DFT results

crystal & symmetry & functional & energy of formation [eV/atom] \\
\hline
MoSeTe & P$\bar{3}$m1 & PBE+D3(BJ) & -0.4 \\